Compound	System	Theory	Remark	Quadrupole coupling C_Q of ¹⁷O [MHz]	Field-gradient asymmetry η
amorphous indium gallium oxide with an atomic In:Ga ratio of 3:1	O atom (neighbours Ga at 1.86 Å (which has 3 O), In at 2.13 Å (5 O), In at 2.21 Å (5 O); 1.88 Å from the defect) at an O vacancy holding one H (charge -1; as H on metal; the missing O was bonded to 3 In and 1 Ga; nearest metals Ga at 1.3 Å, In at 1.7 Å, In at 2.6 Å, In at 2.6 Å and In at 3.7 Å)	LAK on r2SCAN geometries	such values missed their lab check; a learned potential made the glass; metals trap two of the electrons, and in HSE06 such forms are almost never as stable as charge +1; the sign means little, as η is near 1	3.71	0.95